an optimally tuned hybrid (PBE-based) run on B3 BeSe finished: tuned short-range Hartree–Fock exchange fraction = 37.3 %, spatial spread of the Wannier orbital on which the hybrid functional is tuned = 2.15 Å²
r²SCAN run on GeLu2O5 (space group #15) finished: enthalpy of formation = -3.14 eV per atom
HSE06 with spin-orbit coupling run on As2Rb2Ti (space group #72) finished: computed E_gap = 0.92 eV
r²SCAN run on Ag2AsS3 (space group Cm), (010) surface finished: E_vac − E_VBM = 5.70 eV
DD-r2SCANH with spin-orbit coupling run on rocksalt CsH (space group #225) finished: computed E_gap = 4.72 eV; vs measured: band gap = 4.4 eV (at zero pressure)
Boltzmann equation in r2SCAN+U, with Ge's mass set to 28.1 run on GeO4V2 (space group #227), temperature: 300, mass of: Ge, mass: 28.1 finished: average phonon linewidth-to-frequency ratio at room temperature from the r2SCAN+U Boltzmann transport equation with the mass of one element modified = 0.64 %, off-diagonal fraction of the phonon thermal conductivity at room temperature in an r2SCAN+U BTE calculation with the mass of one atomic species changed = 1.40 %, 4ph share of the total scattering rate of heat-carrying phonons at room temperature (r2SCAN+U phonon BTE, mass substitution on one element) = 2.7 %, Λ_50 at room temperature (phonon BTE, r2SCAN+U, mass of one element changed) = 146.3 nm
r²SCAN run on N11SbSi6Sm2 (space group #100) finished: volume = 12.3 Å³ per atom
r²SCAN run on B2 CoAl (space group Pm-3m) finished: elastic shear modulus = 137 GPa, Young's modulus = 327 GPa; vs measured: Young's modulus = 294 GPa (B2)
r²SCAN run on MgScGaTiO6 (space group R3) finished: crystal density = 4.50 g cm⁻³, energy relative to competing phases = 46 meV/atom, cohesive energy = 6.10 eV per atom
GGA-PBEsol run on Ru3V (space group #221) finished: elastic shear modulus = 155 GPa, Young's modulus = 398 GPa
r2SCAN+rVV10 run on BeVF4 (space group Cmcm), (110) surface finished: surface energy = 0.70 J/m2
GGA-PBEsol run on Pd2Si (space group P-62m) finished: ρ_0λ = 19.2 10⁻¹⁶ Ω m², product of bulk resistivity and mean free path along the most favourable axis = 14.6 10⁻¹⁶ Ω m², ρ_0λ along the worst transport axis = 22.7 10⁻¹⁶ Ω m², majority-minus-minority spin polarisation of the current = 0.00 %
r2SCAN+rVV10 run on orthorhombic perovskite BaHfS3 finished: bulk modulus B_0 = 82 GPa
HSE06+D3 run on SSeSi (space group #33) finished: net spin moment = 0.00 μB/atom
r2SCAN+U run on Bi4Ni2O9 (space group P21/c) finished: crystal density = 9.32 g cm⁻³, energy relative to competing phases = 45 meV/atom
r2SCAN+rVV10 run on Ba6Bi3F8Sr (space group #123) finished: crystal density = 6.09 g cm⁻³, energy relative to competing phases = 9 meV/atom, cohesive energy = 4.85 eV per atom
r²SCAN run on CoInZr (space group #189) finished: bulk modulus B_0 = 125 GPa
r2SCAN's bands fitted to HSE06's (without spin-orbit coupling) run on Li3PbBi3Te7 (space group R3), temperature: 600, bands: hse06, carriers: electrons, doping: 19 finished: HSE06 energy gap E_g of the underlying band structure = 1.42 eV
r²SCAN run on Al2Mn3Si4 (space group #139) finished: volume = 11.8 Å³ per atom
r2SCAN+U run on Mg3O6W (space group #7) finished: crystal density = 5.74 g cm⁻³
r²SCAN run on Au4Sc3Zr (space group #229) finished: volume = 19.6 Å³ per atom
r2SCAN+U run on Mg3O4V (space group #139), temperature: 300 finished: 4-phonon to total scattering rate ratio τ_4ph⁻¹/τ_tot⁻¹ for heat-carrying modes (phonon BTE, r2SCAN+U, 300 K) = 6.9 %, phonon mean free path at 50% cumulative lattice thermal conductivity at room temperature (BTE, r2SCAN+U) = 92.3 nm
r2SCAN+rVV10, an upper bound run on BrI2Li2Rb (space group #44) finished: E_nonpolar − E_polar = 14.5 meV/atom, ferroelectric switching barrier = 15.2 meV/atom
r²SCAN run on WCrSi4 (space group P6422), (10-11) surface, no spin finished: surface energy = 2.18 J/m2
r²SCAN run on GeIrMo6 (space group #200), (312) face finished: surface energy = 2.89 J/m2
r²SCAN run on Cu2In2Pd5 (space group #65), (151) face finished: surface energy = 1.45 J/m2
HSE run on BCu3Se4 (space group #121) finished: computed E_gap = 0.00 eV
HSE run on 2H-LiNbSe2 finished: computed E_gap = 1.01 eV
r2SCANh run on rock-salt SrTe (space group Fm-3m) finished: net spin moment = 0.00 μB/atom
GGA-PBEsol run on AsSc2Te (space group #194) finished: volume = 22.0 Å³ per atom
r2SCAN+U run on Bi3FeMo2O12 (space group #15) finished: enthalpy of formation = -1.74 eV per atom
vdW-DF3-opt2 run on C2NbY2 (space group #164) finished: volume = 16.8 Å³ per atom